Simulation summary

Crystal; Space group; experiment; Method; Remark; Enthalpy of formation [eV/atom]
Cs2AuCl; R-3m; -; r2SCAN; -; -1.27
ZrGeO4; I41md; -; PBEsol; -; -2.50
CaSnF6; P312, No. 149; -; LDA; -; -3.17
Ca3Cu2Zn2P4; P-3m1, No. 164; -; PET-OMat-S (machine-learned potential); -; -0.80
ordered SnS0.25Se0.75; Pmmm, No. 47; -; HSE06; -; -0.38
Te4Bi3AsSe2; Cm, No. 8; -; optB86b-vdW; -; -0.23
Fr2CsK3Br6; C2/m, No. 12; -; PBEsol; -; -1.84
Au2Ag2SnSb; R3m, No. 160; -; PET-OMAD-S (machine-learned potential); -; 0.00
cesium cyanide; Pmmn, No. 59; CsCN (Pm-3m): formation enthalpy = -27 kcal/mol (298 K); optB88-vdW; -; -0.42
ordered GaSe0.5S0.5; C2/m, No. 12; -; PBEsol+D3(BJ); doubtful: it includes the strain energy of another functional's geometry; -0.60
In2Al2P3Sb; Amm2, No. 38; -; r2SCAN; -; -0.41
TaNbC; P31m, No. 157; -; vdW-DF-cx; -; -0.60
Nb4C3; C2/m, No. 12; -; r2SCAN-L; -; -0.60
MoVC; P2_1/m, No. 11; -; PBEsol; -; -0.37
ordered Ge0.4Si0.6; Cm, No. 8; -; r2SCAN+rVV10; -; 0.01
LaZnGaAl2; Imm2, No. 44; -; LDA; doubtful: it includes the strain energy of another functional's geometry; -0.45